When the 12 O atoms (those within 4 Å of the defect) at an O vacancy holding one H (charge +1; as H on metal; the missing O was bonded to 3 In and 1 Zn; nearest metals Zn at 1.8 Å, In at 2.1 Å, In at 2.4 Å, In at 2.5 Å and Ga at 3.6 Å) in glassy InGaZnO4 is calculated with r2SCAN (remark: not checked against measurements; a learned potential made the glass; without the cell's charged background, about 0.2 eV higher per unit of positive charge), the average O 1s XPS binding-energy shift (initial-state approximation, referenced to the same atoms without the defect) is 0.20 eV.